## Si3H8(ads) → SiH3SiH2SiH2(ads) + H(ads) on iPr-amd-precovered (1.3 nm⁻²) Co/Si-terminated CoSi(100), 1.56 nm² cell, iPr-amd: N,N'-diisopropylacetamidinate
RPBE//rev-vdW-DF2 results
remark: no saddle, as the path falls straight to the products
ΔE from the separately adsorbed products to the top of the proposed path: 0.18 eV
Ea,app along the proposed path (gas-phase reactant as reference): -0.89 eV